DFT results

ordered K0.5Li0.5 (Pm-3m, no. 221); PBEsol; density of states within about 0.4 eV of the Fermi energy 0.650 states/eV per atom; free-carrier plasma energy averaged over all directions 4.295 eV; bulk resistivity × MFP, directional mean 18.90 10⁻¹⁶ Ω m²; mixing energy relative to K and Li in the Im-3m structure 162.1 meV atom⁻¹
TaNb3O8 (Cmmm), neutral O vacancy (site 1 of 3), 24-atom cell; r²SCAN (remark: doubtful: the average over energy may be far from the value at the Fermi level itself, and can even change the other way); density of states within about 0.4 eV of the Fermi energy 0.232 states/eV per atom
Zr2MoWTe16 (I422, no. 97); PBEsol; density of states within about 0.4 eV of the Fermi energy 0.338 states/eV per atom; excess enthalpy over a mechanical mixture of P422 ZrWTe8 and P422 ZrMoTe8 -0.177 meV atom⁻¹
NbSiAs (P4/nmm, no. 129), Al_As defect, 1 in 8; PBE; density of states within about 0.4 eV of the Fermi energy 0.266 states/eV per atom
TaNbN (Cm, no. 8), C_N defect (site 2 of 2), 11.1% C; r²SCAN (remark: doubtful: the average over energy may be far from the value at the Fermi level itself, and can even change the other way); density of states within about 0.4 eV of the Fermi energy 0.342 states/eV per atom
TaMoS4 (Pmmn, no. 59); LDA (remark: doubtful); density of states within about 0.4 eV of the Fermi energy 0.430 states/eV per atom
NbWS4 (P-6m2, no. 187), Cr_Nb defect, 1 in 4; LDA; density of states within about 0.4 eV of the Fermi energy 0.325 states/eV per atom; spin polarisation near the Fermi level -7.14 %; total spin moment per cell 0.465 μB; maximum site-projected spin moment 0.386 μB
ordered GaP0.5Sb0.5 (P3m1, no. 156), V_Ga⁰ defect (next to 1 P and 3 Sb), 36-atom cell; PBEsol (remark: doubtful); density of states within about 0.4 eV of the Fermi energy 0.162 states/eV per atom
TiMoS2Se2 (P3m1, no. 156); LDA; density of states within about 0.4 eV of the Fermi energy 0.292 states/eV per atom
BaGa2 (P4/nmm, no. 129), Cd_Ga defect (site 2 of 2), 1 in 16; PBE; density of states within about 0.4 eV of the Fermi energy 0.334 states/eV per atom
Ta2TiC3 (C2/m), O substituting for C (next to 6 Ta), under -0.75% of biaxial strain in the (11-20) plane ({110} on the underlying cubic axes), 1 in 12; r2SCAN+rVV10; density of states within about 0.4 eV of the Fermi energy 0.294 states/eV per atom
MnP-type NiGe, As_Ge defect, 1 in 16; r²SCAN; density of states within about 0.4 eV of the Fermi energy 0.331 states/eV per atom